Q: What does hybrid DFT (HSE06) give for Sᵢ[0] in Mo₂STe₃ in P6̄m2 (48-atom cell)?
A: The computed E_LUMO − E_HOMO is 0.043 eV, the total magnetic moment per cell is 0.000 Bohr magnetons and the max. atomic spin moment ms is 0.000 Bohr magnetons.

Task: estimate the DFT (PBEsol) result for V_S[0] (site 4 of 5) in a sheet of W₃Mo₂S₁₀ (30-atom cell, from the pure elements).
Answer: formation energy E_f 3.10 eV

Q: What does r2SCAN+D4 give for LaAt₃ in Cmcm?
A: The conduction-band effective mass is 2.00 mₑ.

Task: estimate the PET-OMAD-S+D3(BJ) (machine-learned potential) result for V_N[0] (site 3 of 4) in Sc₆AlN₇ in C2/m (42-atom cell, from the pure elements).
Answer: formation energy E_f 4.25 eV

Task: estimate the DFT (PBEsol) result for Ag₂SbAlS₄ in P1.
Answer: unit cell dimension a 5.426 Å, b-axis lattice constant 5.734 Å and c-axis lattice parameter 6.499 Å

Q: What does hybrid DFT (HSE06) give for Si_Ga in a sheet of Mn₂Ga₂Se₅ (25% Si) (remark: not the ground state)?
A: The work function is 3.82 eV.

Q: What does r2SCAN+D3(BJ) give for the (100) face of Cs₂PdS₂ in Cmc2₁ (7.4 Å film)?
A: The surface energy per unit area is 0.65 J/m2.

Task: estimate the SevenNet-l3i5 (machine-learned potential) result for Siᵢ[0] in Ca₂Pt₃NiSi₄ in P4̄m2 (30-atom cell, from the pure elements).
Answer: formation energy E_f 1.18 eV